DFT results

Formula  Space group  Case  Functional  Remark  Result
tantalum titanium niobium boride (Ta2TiNbB4)  P2/m  -  GGA-PBE  -  density of states N(E) averaged over approximately E_F ± 0.4 eV 0.241 states/eV per atom
SrZn2PSb  P3m1  -  revPBE  -  density of states N(E) averaged over approximately E_F ± 0.4 eV 0.058 states/eV per atom
Ti3AlC2  P63/mmc  P substituting for C, 25% P  r²SCAN  -  density of states N(E) averaged over approximately E_F ± 0.4 eV 0.446 states/eV per atom
HfZrS2Te2  Pm  -  optB88-vdW  -  density of states N(E) averaged over approximately E_F ± 0.4 eV 0.178 states/eV per atom
titanium tin selenide (TiSn2Se6)  R-3  -  LDA  -  density of states N(E) averaged over approximately E_F ± 0.4 eV 0.496 states/eV per atom
TiTa2NbCo8 intermetallic  P3m1  -  r²SCAN  doubtful  density of states N(E) averaged over approximately E_F ± 0.4 eV 1.256 states/eV per atom; DOS spin polarization near E_F -19.79 %; max. atomic spin moment m_s 1.531 μB
barium manganese antimonide (BaMn2Sb2)  I4/mmm  molybdenum atom occupying a manganese lattice site, 25% Mo  r²SCAN  not the ground state; doubtful  density of states N(E) averaged over approximately E_F ± 0.4 eV 0.389 states/eV per atom; DOS spin polarization near E_F -38.40 %; net spin magnetisation per cell 10.73 μB; max. atomic spin moment m_s 3.948 μB
zirconium molybdenum sulfide (ZrMoS4)  P-6m2  neutral sulfur vacancy (next to 3 Mo), 54-atom cell  LDA  -  density of states N(E) averaged over approximately E_F ± 0.4 eV 0.263 states/eV per atom
ordered Ta0.25Nb0.75C  P-6m2  neutral niobium vacancy (site 1 of 2), 32-atom cell  GGA-PBEsol  doubtful: the average over energy may be far from the value at the Fermi level itself, and can even change the other way  density of states N(E) averaged over approximately E_F ± 0.4 eV 0.354 states/eV per atom
C1 Ge2 Si3  Imm2  -  GGA-PBE  -  density of states N(E) averaged over approximately E_F ± 0.4 eV 0.094 states/eV per atom
Al2 As1 In1 N2  I-4m2  -  LDA  -  density of states N(E) averaged over approximately E_F ± 0.4 eV 0.149 states/eV per atom
RuPdSi4  R-3m  neutral Pd vacancy, 24-atom cell  WC  -  density of states N(E) averaged over approximately E_F ± 0.4 eV 0.370 states/eV per atom
ThB6  Pm-3m  neutral H interstitial, 28-atom cell  r²SCAN  -  density of states N(E) averaged over approximately E_F ± 0.4 eV 0.208 states/eV per atom
InBPAs  P3m1  neutral As-on-P antisite, 36-atom cell  revTPSS  -  density of states N(E) averaged over approximately E_F ± 0.4 eV 0.099 states/eV per atom
fluorite-type NiSi2  -  -  LDA  -  density of states N(E) averaged over approximately E_F ± 0.4 eV 0.286 states/eV per atom
TaW3GeSi7  Cm  Ti substituting for W (site 1 of 3), 16.7% Ti  r²SCAN+SOC  -  density of states N(E) averaged over approximately E_F ± 0.4 eV 0.224 states/eV per atom
tungsten ruthenium oxide (WRuO4)  Cmmm  -  GGA-PBE  -  density of states N(E) averaged over approximately E_F ± 0.4 eV 0.496 states/eV per atom; modulus of rigidity (Hill average) 103.5 GPa; modulus of elasticity (Hill average) 273.1 GPa; ν_H 0.319
gamma-TiCu  P4/nmm  -  LDA  -  density of states N(E) averaged over approximately E_F ± 0.4 eV 0.637 states/eV per atom
ordered W0.5Mo0.5Si2  P21/m  -  r²SCAN  -  density of states N(E) averaged over approximately E_F ± 0.4 eV 0.101 states/eV per atom
cobalt copper silicide (CoCuSi4)  R-3m  iron atom occupying a cobalt lattice site, 1 in 4  GGA-PBEsol  -  density of states N(E) averaged over approximately E_F ± 0.4 eV 0.291 states/eV per atom
barium copper ruthenium arsenide (BaCuRuAs2)  I-4m2  neutral ruthenium vacancy, 25-atom cell  r²SCAN  -  density of states N(E) averaged over approximately E_F ± 0.4 eV 0.664 states/eV per atom
LiPt  P-6m2  -  GGA-PBE  doubtful  density of states N(E) averaged over approximately E_F ± 0.4 eV 0.311 states/eV per atom
AlB2-type VB2  -  iron atom occupying a vanadium lattice site, 1 in 8  GGA-PBE  -  density of states N(E) averaged over approximately E_F ± 0.4 eV 0.435 states/eV per atom; DOS spin polarization near E_F 4.22 %; net spin magnetisation per cell 2.625 μB; max. atomic spin moment m_s 1.848 μB
ordered Sn0.5Ge0.5  Pmma  neutral germanium vacancy, 32-atom cell  r²SCAN  -  density of states N(E) averaged over approximately E_F ± 0.4 eV 0.271 states/eV per atom
C1 Ge7  P3m1  bismuth atom occupying a germanium lattice site (site 2 of 7), 14.3% Bi  GGA-PBEsol  -  density of states N(E) averaged over approximately E_F ± 0.4 eV 0.278 states/eV per atom
C3 Hf4 N1  Pm-3m  neutral hafnium vacancy (next to 4 C and 2 N), 32-atom cell  GGA-PBEsol  -  density of states N(E) averaged over approximately E_F ± 0.4 eV 0.183 states/eV per atom
Se4 Ta1 Te4 V1  P2  -  GGA-PBEsol  -  density of states N(E) averaged over approximately E_F ± 0.4 eV 0.349 states/eV per atom; DOS spin polarization near E_F 5.09 %; max. atomic spin moment m_s 0.426 μB
ordered Ba0.5Sr0.5Rh2Ge2  C2/m  -  WC  -  density of states N(E) averaged over approximately E_F ± 0.4 eV 0.353 states/eV per atom
cobalt nickel silicide (CoNiSi4)  R-3m  indium atom occupying a silicon lattice site (10-fold site), 1 in 16  GGA-PBE  -  density of states N(E) averaged over approximately E_F ± 0.4 eV 0.250 states/eV per atom
gallium indium nitride (Ga2InN3)  P21/m  -  GGA-PBEsol  doubtful  density of states N(E) averaged over approximately E_F ± 0.4 eV 0.015 states/eV per atom
antiferrodistortive EuTiO3  -  -  LDA  doubtful  density of states N(E) averaged over approximately E_F ± 0.4 eV 0.818 states/eV per atom; DOS spin polarization near E_F 70.00 %
As1 Ga4 N2 P1  P3m1  neutral gallium on the phosphorus site, 32-atom cell  GGA-PBEsol  -  density of states N(E) averaged over approximately E_F ± 0.4 eV 0.122 states/eV per atom